Computed values

| Compound | Space group | System | observed | Functional | Remark | Result |
|---|---|---|---|---|---|---|
| zinc aluminum selenide (ZnAl₂Se₄) | No. 82 | - | - | r2SCAN meta-GGA | - | clamped-ion permittivity ε_∞ computed with the r2SCAN functional 5.64 |
| α-potassium nitrate | - | - | - | AMSET without the carriers' screening of phonons (r2SCAN's bands fitted to HSE06's, with spin-orbit coupling) | - | AMSET hole drift mobility at T = 600 K 0.0 cm2/V·s; (S²σ)_max for hole doping (AMSET, T = 600 K) 0.5 μW/(cm K²); AMSET thermopower at 600 K for 10¹⁹ cm⁻³ hole doping 617 uV/K; peak p-type ZT at 600 K with an assumed lattice thermal conductivity 0.03; hole mobility μ_h at 600 K along the second-highest-mobility axis (AMSET) 0.0 cm2/V·s; polar optical phonon scattering rate of holes in the pure crystal at 600 K 2650.9 per ps |
| Cl4 Li2 Mg1 | No. 74 | - | - | HSE06 hybrid DFT | - | atomic volume 20.3 Å3/atom |
| SrLa2O4 | Fd-3m | - | - | HSE06 hybrid DFT | - | calculated direct gap E_g^dir 5.16 eV; mass density 5.23 g/cm^3; energy above the lowest-energy combination of other phases 61 meV/atom |
| Co3 Dy1 Si2 | No. 191 | - | - | r2SCAN meta-GGA | - | mass density 8.23 g/cm^3; energy above the lowest-energy combination of other phases 44 meV/atom; N(E_F) 0.39 per eV per atom |
| Sb1 Zr2 | No. 139 | - | - | r2SCAN meta-GGA | - | calculated bandgap 0.00 eV |
| Ga4GeSb2Se | I-42m | - | - | AMSET without the carriers' screening of phonons (r2SCAN's bands fitted to HSE06's, with spin-orbit coupling) | - | thermoelectric power from AMSET for 10¹⁹ electrons/cm³ at 600 K -220 uV/K; inverse electron lifetime due to polar phonons in the impurity-free crystal at 600 K 16.5 per ps; ratio of POP to total scattering rate for electrons in the pristine crystal at T = 600 K 87 % |
| Ag1 In1 Te3 Zn1 | No. 8 | temperature: 300 | - | self-consistent phonons (a learned potential corrected by r2SCAN, on DFT's structure as the potential relaxed it when warm) | - | lowest static phonon frequency in the supercell at 300 K (SCPH, r2SCAN-corrected potential) 22 cm-1; SCPH static frequency of the lowest cell-doubling phonon at 300 K with an r2SCAN-corrected MLIP 25 cm-1; lowest static optical phonon frequency at Γ (SCPH, r²SCAN-corrected potential, 300 K) 31 cm-1; static frequency of the lowest zone-center optical phonon, if polar, at 300 K (SCPH, r2SCAN-corrected potential) 31 cm-1; degree of anharmonicity at 300 K with zero-point vibrations included (SCPH, ML potential corrected to r2SCAN) 0.28; volume at 300 K from SCPH with an r2SCAN-corrected machine-learned potential 32.45 Å3/atom |
| K3GdI6 | C2 | - | - | r2SCAN+rVV10 | - | maximum longitudinal piezoelectric stress coefficient 0.02 C/m²; largest thin-film transverse piezoelectric coefficient e31,f 0.04 C/m²; piezoelectric d coefficient for hydrostatic loading 0.8 pC/N; minimum principal converse piezoelectric coefficient d with the field along the polar axis -2.5 pC/N |
| F6 Ti1 Zr1 | No. 225 | - | - | HSE06 hybrid DFT | without scattering by spins | HSE06 lattice thermal conductivity in the a direction at 300 K from the phonon BTE 3.83 W/(m·K); κ_L along b at 300 K (BTE, HSE06) 3.53 W/(m·K); κ_L,c (300 K, BTE, HSE06) 3.62 W/(m·K); average isotopically pure lattice thermal conductivity at 300 K (BTE, HSE06) 3.68 W/(m·K); HSE06 BTE lattice thermal conductivity κ_L in the best-conducting direction at 300 K 3.88 W/(m·K) |
| KNaSmTaO5 | P4/nmm | - | - | r2SCAN meta-GGA | 4f moments left out | magnetic moment 0.00 μB/atom |
| Cu2SiSe3 | Cc | - | density 5.237 g/cm³ (β, monoclinic, X-ray density) | r2SCAN meta-GGA | - | mass density 5.26 g/cm^3; energy above the lowest-energy combination of other phases 18 meV/atom; energy of cohesion 3.70 eV atom⁻¹ |